When H4SnNCl3 in R3 is calculated with LDA (remark: without LO-TO splitting), the highest-frequency Γ mode without LO–TO splitting is 3264 cm⁻¹.
When BaAsF in Cmcm (+2% biaxial strain in the (001) plane, other dimensions held) is calculated with SG4 (remark: doubtful), the density of states within about 0.2 eV of the Fermi energy is 0.164 states/eV per atom.